Sr5Bi3 (P63/mcm): theory against experiment

### Density
| source | value | notes |
|---|---|---|
| DFT-r2SCAN | 5.72 g/cm³ | calculated |
| r2SCAN+rVV10 | 5.84 g/cm³ | calculated |
| DFT-PBEsol | 5.931 g/cm³ | calculated |
| expt. | 5.77 g/cm³ | Mn5Si3 type, X-ray diffraction |

### Lattice constant c
| source | value | notes |
|---|---|---|
| DFT-PBEsol | 7.408 Å | calculated |
| DFT-r2SCAN | 7.571 Å | calculated |
| expt. | 7.67 Å | Mn5Si3 type |

### Lattice constant a
| source | value | notes |
|---|---|---|
| DFT-PBEsol | 9.641 Å | calculated |
| DFT-r2SCAN | 9.731 Å | calculated |
| expt. | 9.63 Å | Mn5Si3 type |